First-principles data

Formula, Case, Theory, Remark, "Highest occupied energy level vs. that of the polar Pca2_1 polymorph, aligned on the anions [eV]", Conduction band minimum relative to that of the polar Pca21 phase (aligned at the anions) [eV]
monoclinic (P21/c) HfO2 with Se on 6.25% of the anion sites, "stress-free, Hf32O60Se4 cell", HSE06 on r2SCAN+rVV10 geometries, not checked against measurements, -0.85, -0.01
"lanthanum-doped ZrO2, antipolar orthorhombic phase (Pbca), 6.25% of cation sites doped, 1.56% of oxygen sites vacant as compensation", "unstressed, disorder represented by a single Zr30La2O63 quasirandom cell", HSE06 on r2SCAN+rVV10 geometries, not checked against measurements, -0.05, 0.04